Computed values

DFT-r2SCAN run on hexagonal CaPt₂Si (space group P6₂22, hexagonal) finished: net magnetization = 0.00 μB/atom
DFT-r2SCAN run on tetragonal magnesium thioindate (MgIn₂S₄) (space group P4₁22, tetragonal) finished: net magnetization = 0.00 μB/atom
DFT-r2SCAN run on trigonal Nd₂Ti₃O₉ (space group P-3c1, trigonal) (remark: 4f moments left out) finished: net magnetization = 0.00 μB/atom
DFT-r2SCAN run on tetragonal K₄Ba₅W₇O₂₈ (space group P-4, tetragonal) finished: net magnetization = 0.00 μB/atom